First-principles data

According to PBE, the (11-20) surface plane of Ni₂Cu [No. 164] (5.0-Å-thick slab) has a net magnetic moment μ of 0.39 μB per atom.
At the PBEsol level, the (010) surface plane of Ta₂NbN₃ [No. 38] (7.3-Å-thick slab) shows a density of electronic states g(E) within roughly 0.2 eV on either side of the Fermi level of 0.541 states/eV per atom.
According to r2SCAN, the (11-20) surface plane of InGaAsSb [No. 160] (6.6-Å-thick slab) has a computed minimum direct band gap of 0.608 eV.
According to r2SCAN, GaAl₅Sb₂As₄ [No. 25] has a mh* (harmonic average over directions) of 0.247 m0 and an E_mix (ref. GaAl₅As₆ and GaAl₅Sb₆, both Pmm2) of 18.69 meV atom⁻¹.
According to LDA, In₃PAs₂ [No. 44] has an a of 4.208 Å, a unit-cell parameter b of 12.62 Å, a c lattice constant of 5.943 Å, a ρ_calc of 5.527 g cm⁻³, an average nearest-neighbour interatomic distance of 2.549 Å and a minimum distance between any two atoms of 2.522 Å.
At the MACE-MPA-0+D3(BJ) (machine-learned potential) level, In₉Al₂GaSe₁₂ [No. 157] shows a mean atomic volume of 28.9 A^3/atom.
At the PBE0@PBE level, the (11-20) surface plane of ordered AlAs₀.₅Sb₀.₅ [No. 160] (6.3-Å-thick slab) shows a computed band gap Eg of 1.23 eV.
According to r2SCAN+D4, NaAg2Al3O6 [C2/m] has a ΔHf of -2.32 eV/atom.
At the PBE level, the (110) surface plane of CsCl-type ruthenium monosilicide (10.4-Å-thick slab) shows a surface energy σ of 1.63 J/m^2.
At the PBE0@PBE level, the (100) surface plane of ordered Sn₀.₅Si₀.₅O₂ [No. 113] (9.1-Å-thick slab) shows a computed band gap Eg of 4.60 eV.
At the PBE level, a neutral O vacancy (site 1 of 4) in CaGa4O7 [C2/c] (24-atom cell) shows a largest displacement magnitude among host-lattice atoms of 0.334 Å.
According to LDA, a (110) film of InSb (about 11 Å thick) has a valence band maximum below the vacuum level of 4.70 eV.